Compound  Space group  Method  θ<sub>D</sub> from the mean sound velocity [K]  experiment
rock-salt PbTe  Fm-3m  PBEsol  185.9  Debye temperature = 130 K (calorimetric, average over 20-260 K)
fcc Ir  Fm-3m  r²SCAN  448.0  Debye temperature = 420 K (low-temperature value)
BeS<sub>3</sub>Zn<sub>2</sub>  P3m1, trigonal  PBEsol  420.0  -
GaN<sub>2</sub>Y  P-4m2, tetragonal  optB88-vdW  344.6  -